Simulation summary

PBE0-D3(BJ)//ωB97X-D3(BJ) predicts that the gas-phase dissociative ionization e⁻ + SiF4(NMe3) → SiF4⁺ + NMe3 + 2 e⁻ (remark: not checked against measurements) has a thermodynamic threshold energy at 0 K of 15.43 eV.
r²SCAN-D4//ωB97X-D3(BJ) gives the gas-phase dissociative electron attachment e⁻ + PH(NHMe)2 → PH(NHMe) + NHMe⁻ (remark: not checked against measurements) a thermodynamic threshold energy at 0 K of 2.58 eV.
PBE0-D3(BJ)//ωB97X-D3(BJ) predicts that the reaction BClI<sub>2</sub>(g) + e⁻ → BI<sub>2</sub>(g) + Cl⁻(g) (remark: not checked against measurements) has a thermodynamic threshold energy at 0 K of 1.37 eV.
PBE0-D3(BJ)//ωB97X-D3(BJ) gives the gas-phase dissociative ionization e⁻ + guan → (CH3)2CHNCNCH(CH3)2⁺ + NMe2 + 2 e⁻ (parent molecule: the neutral radical of the N,N'-diisopropyl-2-dimethylamidoguanidinato ligand) (remark: not checked against measurements) a thermodynamic threshold energy at 0 K of 8.95 eV.